First-principles data

When diffusion of the Al vacancy along the coincidence interface of Al-terminated θ-CuAl2(001) with N-terminated WC-type TaN(0001) (matched at 3:15 surface cells, rotated by 15°, TaN strained by 0.1% and -3.7%) is calculated with RPBE (remark: the same calculation in r2SCAN missed its lab check; an idealized interface), the E_segr vs the same defect in bulk CuAl2 (<0 = bound) is -1.11 eV.
We ran DFT-PBEsol on diffusion of the pair of substitutional S and a vacancy on Cu sites along the Σ5 (310)[001] symmetric tilt grain boundary in θ-CuAl2 (remark: not checked against measurements; the defect's lowest form includes an antisite, and might come apart) and found that its E_segr vs the same defect in bulk CuAl2 (<0 = bound) is -0.89 eV.